Simulation summary

r2SCAN run on amorphous-phase InGaZnO4, In atom (bonded to 6 O; 2.68 Å from the defect) at interstitial H (charge -1; as a hydroxyl; nearest metals Zn at 2.2 Å, Zn at 2.3 Å, Ga at 2.4 Å, In at 2.7 Å and In at 3.0 Å) (remark: such values missed their lab check, which had only other elements; a learned potential made the glass; it may ionize in a larger cell; metals trap two of the electrons, and in HSE06 such forms are almost never as stable as charge +1; includes a lasting rearrangement of the glass) finished: quadrupole coupling constant C_Q of ¹¹⁵In = -222 MHz, quadrupole asymmetry parameter η = 0.88